DFT results

With HISS, we obtain for the (11-20) surface of Ba2MgAu in R3m (9.5 Å film) a theoretical band gap of 0.00 eV.
With LDA, we obtain for a neutral vacant Hf site (site 2 of 4) in Hf₄ZrSe₅Te₅ in P3m1, #156 (45-atom cell, from the pure elements) (remark: doubtful: it includes the strain energy of another functional's geometry) an energy of formation of 4.51 eV.
With TM, we obtain for a (100) slab of YAu in Cmcm, #63 (5.5 Å film) (remark: doubtful: it includes the strain energy of another functional's geometry) an E_surf of 1.35 J/m².
With r2SCAN, we obtain for a Te-on-Cl substitution in Rb₂GeCl₄Br₂ in I4/mmm, #139 (1 in 16) a total spin magnetic moment of the cell of 1 Bohr magnetons and a largest single-site spin moment (m_max) of 0.459 Bohr magnetons.
Calculations on a Cd-on-Al substitution in Mn₂CoAl in F4̄3m, #216 (1 in 8) with r2SCAN+rVV10 (remark: doubtful: the run may have ended in a false, metastable or unconverged electronic or spin state) yield a substitution energy of 1.84 eV.
Calculations on a neutral vacant Sc site (site 1 of 4) in Sc₄InAlN₆ in Pm, #6 (24-atom cell) with HSE06 yield a theoretical max. energy gap near E_F of 2.350 eV and a theoretical energy separation between the highest filled and lowest empty states of 0.000 eV.
With HSE06, we obtain for a Ge-on-Si substitution (next to 2 Si) in Y₃Si₄ in Cmcm, #63 (1 in 16) (remark: doubtful: it includes the strain energy of another functional's geometry) a substitution energy of -0.07 eV.
With HSE06, we obtain for Zr6RuS in P-1 a near-Fermi-level density of states (DOS, window half-width ≈ 0.4 eV) of 0.496 states/eV per atom.